First-principles data

| formula | case | theory | remark | result |
|---|---|---|---|---|
| perovskite-type BaTiO3 in which calcium replaces 6 of the barium atoms in 8 formula units | one special quasirandom structure relaxed to zero stress, space group P42mc, pseudocubic a ≤ b ≤ c | r2SCAN+rVV10 | not checked against measurements; the perovskite cell's tilts and polarity may come from its cation order | mean bond angle at the anions that join octahedra 159.2 degrees |
| DyAlO3 with the perovskite structure | space group Pnma, zero stress, pseudocubic axes with a ≤ b ≤ c | DFT (PBEsol) | not checked against measurements | mean bond angle at the anions that join octahedra 151.5 degrees; largest deviation of a cell angle from 90° 1.8 degrees |